Computed values

BaIrIn₂ (space group R3m), (112̄0) facet, 9.3 Å film
functional: r²SCAN
surface energy σ: 0.7 J/m²

La₂O (space group P4/mmm), C incorporated on the O sublattice (CO), 1 in 8
functional: BEEF-vdW
remark: doubtful: it includes the strain energy of another functional's geometry
energy of substitution: 5.4 eV

α-BaCu₂S₂, (001) facet, 10.2 Å film
functional: SevenNet-l3i5+D3(BJ) (machine-learned potential)
surface energy σ: 0.8 J/m²

BaGe3 (space group I4/mmm)
functional: r²SCAN+SOC
electronic DOS in a window of about ±0.4 eV centered on the Fermi energy: 0.405 states/eV per atom

CaV₂O₆ (space group C2/c)
functional: CHGNet 0.3.0 (machine-learned potential)
volume per atom: 17 Å^3/atom

W2Pt6Cu3Ag (space group I4mm)
functional: r²SCAN
formation energy from the elements: -0.2 eV per atom

AgCu₃ (space group P4/mmm)
functional: EAM (force field)
volume per atom: 13 Å^3/atom

BaOsFeO6 (space group P312)
functional: MGGAC
electronic DOS in a window of about ±0.4 eV centered on the Fermi energy: 0.285 states/eV per atom
spin polarization near EF: -77.82 %
maximum local spin moment: 1.449 μ_B

MgCuVO4 (space group Cmcm), P substituting for O (4-fold site), 1 in 16
functional: HISS
calculated width of the largest electronic gap close to EF: 1.484 eV
calculated energy gap between occupied and unoccupied states: 1.484 eV
net spin magnetic moment per cell: 1 μ_B
maximum local spin moment: 0.255 μ_B

PtCoO₂ delafossite, Si incorporated on the Co sublattice (SiCo), 1 in 7
functional: GGA-PBEsol
energy of substitution: -3.2 eV

CrMn3S6 (space group R-3), Ti substituting for Mn (site 2 of 2), 1 in 9
functional: PBEsol+DMFT
largest paramagnetic-state d-shell local moment at long times: 4.200 μ_B
largest instantaneous d-shell magnetic moment: 4.283 μ_B

MgZr₂Mo (space group P4/mmm)
functional: r²SCAN+SOC
electronic DOS in a window of about ±0.2 eV centered on the Fermi energy: 0.901 states/eV per atom
mean magnitude of the group velocity on the Fermi surface: 3.293 10⁵ m/s

Mn2Pd6Ag (space group C2/m), (100) surface, 8.2 Å film
functional: HSE
remark: not the ground state; doubtful: it includes the strain energy of another functional's geometry
surface energy σ: 1.6 J/m²

GaS (space group R3̄m), Ru incorporated on the S sublattice (RuS), 1 in 14
functional: rVV10
remark: doubtful: the cell isn't fully relaxed
energy of substitution: 4.4 eV

CaCuSb (space group P6₃/mmc)
functional: mBEEF
electronic DOS in a window of about ±0.4 eV centered on the Fermi energy: 0.163 states/eV per atom

Ba₃Tb₂O₅Cl₂ (space group I4/mmm)
functional: TASK
maximum local spin moment: 5.825 μ_B

Rb₂PoCl₆ (space group I4/m), (101) facet, 11.9 Å film
functional: HSEsol
calculated minimum direct energy gap: 4.431 eV

SnGe₂Se₂Te (space group Cmc2₁), (110) facet, 11.4 Å film
functional: SCAN
remark: doubtful: it includes the strain energy of another functional's geometry
surface energy σ: 0.1 J/m²

Y₂InN (space group Cmcm)
functional: r²SCAN
formation energy from the elements: -1.2 eV per atom

ordered Sn₀.₃₇₅Ge₀.₅₆₂₅Si₀.₀₆₂₅ (space group Cm), neutral Sn vacancy (VSn) (site 1 of 6), 32-atom cell
functional: DFT-LDA
electronic DOS in a window of about ±0.4 eV centered on the Fermi energy: 0.200 states/eV per atom

TaPd₂ (space group Immm), Pt incorporated on the Pd sublattice (PtPd), 1 in 18
functional: r²SCAN
energy of substitution: -0.6 eV

Ba₂NdCu₂NbO₈ (space group P4/mmm), Sr incorporated on the Ba sublattice (SrBa), 1 in 4
functional: SOGGA
electronic DOS in a window of about ±0.4 eV centered on the Fermi energy: 0.496 states/eV per atom
spin polarization near EF: 73.75 %
net spin magnetic moment per cell: 5.144 μ_B
maximum local spin moment: 2.650 μ_B

ordered Cs₀.₅Rb₀.₅Na₂As₀.₇₅P₀.₂₅ (space group Fmm2)
functional: M06-SX
calculated energy gap: 0.5 eV

YTlP₂Se₆ (space group P2₁), Cl incorporated on the Se sublattice (ClSe) (site 6 of 6), 4.17% Cl
functional: HSE
remark: doubtful
calculated width of the largest electronic gap close to EF: 1.024 eV